First-principles data

- gas-phase reaction GaH2Br → GaHBr + H: a collision-limit estimate on CCSD(T)//PBE0-D3(BJ) (remark: not checked against measurements) log10 of an upper bound on the high-pressure rate constant in s⁻¹ (200 °C) -19.6, log10 of an upper bound on the high-pressure rate constant in s⁻¹ (300 °C) -13.2, log10 of an upper bound on the high-pressure rate constant in s⁻¹ (400 °C) -8.7
- clean anatase TiO2(101), etch step *TiCl3 + HCl(g) → *TiCl3-Cl + H (on 1 O) (HCl splitting its H-Cl bond; once the site has reacted with 3 HCl), 1.16 nm² cell: HSE06-D3(BJ)//r2SCAN+rVV10 (remark: not checked against measurements) adsorption energy before reaction (negative if bound) -0.76 eV
- tetragonal (P42/nmc) ZrO2 with Y on 6.25% of the cation sites and compensating vacancies on 1.56% of the O sites, clamped to the polar phase's (111) plane at 0% biaxial strain, in its own lowest orientation, one quasi-random Zr30Y2O63 cell: HSE06 on r2SCAN+rVV10 geometries (remark: the same calculation in r2SCAN+rVV10 missed its lab check) energy relative to the polar Pca21 film 6.5 meV per formula unit
- free-standing (111) slab of polar orthorhombic (Pca21) ZrO2 with 5 cation layers, polar axis c, with 2 H2O taken up on each face and 1 × (H⁺ taken off on the positive face and H⁺ added on the negative face) per 46 Å² cell: r2SCAN+rVV10 (remark: not checked against measurements) mean bond length of O bound to 3 cations (at the polarization's negative face) 2.14 Å, mean Bader charge of O bound to 3 cations (at the polarization's negative face) -1.33 e, mean bond length of O bound to 4 cations (at the polarization's negative face) 2.19 Å, mean Bader charge of O bound to 4 cations (at the polarization's negative face) -1.35 e, mean bond length of OH bound to 1 cation (at the polarization's negative face) 2.08 Å, mean Bader charge of OH bound to 1 cation (at the polarization's negative face) -0.69 e
- As in place of N at the 180° domain wall on (21-30) in wurtzite AlN, an IDB* with a kink every 2½ cells, whose step moves those kinks, charge 0, one defect per 82 Å² of wall: r2SCAN+rVV10 (remark: not checked against measurements) barrier for the wall to step through the defect (easier direction) 0.795 eV, barrier for the wall to step through the defect (harder direction) 0.814 eV, highest overall climb for the wall to pass the defect (easier direction) 1.250 eV, highest overall climb for the wall to pass the defect (harder direction) 1.300 eV, barrier for the same area of wall without the defect 1.025 eV
- amorphous Si2N2O surface terminated with 1.7 NH2, 3.4 OH and 3.4 NH groups per nm², reaction O-H* + AsH3 → O-AsH2* + H2, 1.18 nm² cell: optB88-vdW//r2SCAN+rVV10 (remark: not checked against measurements; its edge-sharing tetrahedra may be unusually reactive; one patch of a glass that a learned potential made; the slab has a lower form) reaction energy (from the separated reactants to the adsorbed products) 0.18 eV, reaction energy (from the separated reactants to the separated products) 0.21 eV, reaction energy (from the separated reactants to the separated products, with the surface annealed) 0.13 eV, desorption energy of the gaseous product 0.03 eV
- amorphous SiO2 with 4.1 OH per nm², reaction O-H* + Hf(NEtMe)4 → O-Hf(NEtMe)3* + HNEtMe (first ligand exchange), 1.45 nm² cell: ωB97M-V//r2SCAN+rVV10 (remark: r2SCAN+rVV10 missed its lab check on barriers; a barrierless path may exist; a lower path may exist; one patch of a glass that a learned potential made) activation barrier (from the adsorbed state) 0.21 eV, transition-state energy (relative to the separated reactants) -1.21 eV, reverse barrier (from the adsorbed products) 1.30 eV, overall barrier (largest rise from any state to a later one, desorption included) 0.46 eV
- electron-impact cracking of MnBr2 gas to MnBr⁺ + Br + 2e⁻: r2SCAN-D4//ωB97X-D3(BJ) (remark: not checked against measurements) thermochemical threshold energy at 0 K 11.75 eV
- polar orthorhombic ZrO2 (space group 29) with cation-site Zn at 3.12% and compensating O vacancies on 1.56% of the O sublattice, stress-free, one quasi-random Zr31ZnO63 cell, uniform polarization reversal with the polar and spacer layers swapping roles: DFT (r2SCAN) (remark: not checked against measurements) switching barrier 36.4 meV per formula unit, energy of the reversed state relative to the start, with the dopants left in place 18.1 meV per formula unit, spontaneous polarization (half the charge switched along c) 47.3 μC/cm²
- pair of neutral Sb and W atoms in vacuum, lowest electronic state found, head-on collision, by centre-of-mass energy: scalar-relativistic PBE0 (remark: not checked against measurements; lacks spin-orbit coupling, which matters here) distance of closest approach (at 1 eV) 2.002 Å, distance of closest approach (at 3 eV) 1.923 Å, distance of closest approach (at 10 eV) 1.761 Å, distance of closest approach (at 30 eV) 1.542 Å, distance of closest approach (at 100 eV) 1.253 Å
- zinc-blende BAs, (H(i) + H(i)) complex, charge 0: DFT (r2SCAN) (remark: such values missed their lab check) initial-state As 3d binding-energy shift from the perfect crystal (mean over 3 atoms 2.0 Å from the defect's centre) -0.15 eV, initial-state As 3d binding-energy shift from the perfect crystal (one atom 2.9 Å from the defect's centre) 0.03 eV, initial-state As 3d binding-energy shift from the perfect crystal (mean over 3 atoms 3.5 Å from the defect's centre) -0.05 eV, initial-state As 3d binding-energy shift from the perfect crystal (mean over 3 atoms 4.9 Å from the defect's centre) -0.11 eV
- amorphous InGaZnO4, In atom (with a share of the trapped electrons; neighbours O at 2.09, 2.13 and 2.17 Å; nearest metal Ga at 2.73 Å; 1.41 Å from the defect) at an O vacancy (charge 0; the missing O was bonded to 2 In and 1 Ga; nearest metals In at 1.4 Å, Ga at 1.7 Å, In at 2.2 Å, Ga at 3.7 Å and Ga at 3.7 Å): DFT (r2SCAN) (remark: a learned potential made the glass) gain of s electrons in the atom's sphere (relative to the same atom without the defect) 0.09
- polar orthorhombic (Pca21) Hf0.5Zr0.5O2 with Y on 3.12% of the cation sites, Gd on 3.12% of the cation sites and compensating vacancies on 1.56% of the O sites, stress-free, one quasi-random Hf15Zr15YGdO63 cell, uniform polarization reversal with the polar and spacer layers swapping roles: DFT (LDA) (remark: not checked against measurements) switching barrier 42.4 meV per formula unit, energy of the reversed state relative to the start, with the dopants left in place 18.2 meV per formula unit, spontaneous polarization (half the charge switched along c) 51.0 μC/cm²
- 4-formula-unit SrTiO3 perovskite supercell with 1 Hf substituted for Ti, (110) film clamped to the lattice of SrRuO3, space group P1, pseudocubic axes a ≤ b: PBEsol on r2SCAN+rVV10 geometries (remark: this method missed its lab check; for one orientation of the dopants) optical permittivity along a 5.61, optical permittivity along b 5.64, optical permittivity along c 5.64
- C on S's site beside C on S's site in the same plane in free-standing monolayer 2H-MoS2: r2SCAN+rVV10 (remark: a lower bound, as the guest's own compounds aren't counted; not checked against measurements) formation energy when neutral (Mo-rich, with C from graphite) 4.95 eV, formation energy when neutral (S-rich, with C from graphite) 7.72 eV
- single Sr atom on freestanding pristine monolayer PtSe2 in the 1T phase, where it lands: r2SCAN+rVV10 (remark: this method missed its lab check) distance from the sheet's mid-plane 2.99 Å
- Cl⁺ elimination from TaH2Cl⁺ in vacuum to yield TaH2: ωB97M-V//ωB97X-D3(BJ) (remark: not checked against measurements; a ground state's spin is unsure) dissociation energy at 0 K 10.50 eV
- Cu2O(100) with 5.6 bridging OH/nm² (model of native copper oxide), H2O adsorbed on a full inhibitor layer of acetylacetone (enol) (bound by Hacac + OH* → C5H7O2* + H2O; 2.8 per nm²), 1.43 nm² cell: rev-vdW-DF2//r2SCAN+rVV10 (remark: r2SCAN+rVV10 missed its lab check on layers' densities and losses) molecular adsorption energy (negative if bound) -0.44 eV
- gaseous VS2, name: vanadium disulfide: binary-encounter-Bethe (BEB) theory on Hartree-Fock orbitals with an ωB97M-V threshold (remark: not checked against measurements; its ionization threshold is unsure; Hartree-Fock's electronic state may differ from DFT's) electron-impact ionization rate coefficient (Maxwellian electrons, kT = 2 eV) 4.6e-16 m³/s, electron-impact ionization rate coefficient (Maxwellian electrons, kT = 3 eV) 3.4e-15 m³/s, electron-impact ionization rate coefficient (Maxwellian electrons, kT = 5 eV) 2e-14 m³/s, electron-impact ionization rate coefficient (Maxwellian electrons, kT = 10 eV) 8.9e-14 m³/s
- aqueous Si(OH)F2-OSiH3 + F⁻ reaction (Si–O cleavage, SiO2 cluster model), no further explicit waters, etchant at 1 mol/L, associative path: DLPNO-CCSD(T)/CBS//B3LYP-D4 plus ωB97M-V/SMD solvation (remark: this method missed its lab check; the change with temperature is unreliable; with so few waters the separated reactants lie too high, so the etchant seems too reactive) log10 of the Eyring rate per bond in s⁻¹ (80 °C, 1 mol/L of etchant) -0.7
- amorphous In-Ga-Zn oxide (In:Ga:Zn = 10:1:1), O vacancy (charge +1; the missing O was bonded to 3 In and 1 Zn; nearest metals In at 2.2 Å, In at 2.2 Å, Zn at 2.7 Å, In at 2.8 Å and Zn at 3.7 Å): HSE06 on r2SCAN geometries (remark: not checked against measurements; a learned potential made the glass; this form is never the stable one in HSE06) standard deviation of the whole ESR pattern from In, Ga and H hyperfine splittings 495.8 mT, standard deviation of the whole ESR pattern from In, Ga and H hyperfine splittings (without the nucleus that adds most) 34.2 mT, participation ratio of the spin (as a share of a cell of about 180 atoms) 0.030
- Y-doped m-Hf0.5Zr0.5O2 (P21/c), 6.25 cat% Y, with 1.56% compensating O vacancies, clamped to the polar phase's (001) plane at -2% biaxial strain, in its own lowest orientation, one quasi-random Hf15Zr15Y2O63 cell: r2SCAN+rVV10 (remark: not checked against measurements) shortest edge of the pseudocubic cell 4.954 Å, middle edge of the pseudocubic cell 5.157 Å, longest edge of the pseudocubic cell 5.384 Å
- Cr(CO)6/m-HfO2(-111) adsorption system, fluorinated surface with 18.3 fluorine atoms/nm², coverage 0.76 per nm², intact: r2SCAN+rVV10 (remark: not checked against measurements; the surface is metastable, as it has a lower form; a bond of the surface opens) adsorption energy (negative if bound) -0.68 eV
- gas-phase reaction PdCp2 + H2O → PdCp(OH) + CpH: ωB97M(2)//PBE0-D3(BJ) (remark: not checked against measurements; the saddle lies below the separated products; a ground state's spin is unsure; the barrier from the reactants' complex may be much higher) activation enthalpy at 298 K (one step, from separated reactants) 127.3 kJ/mol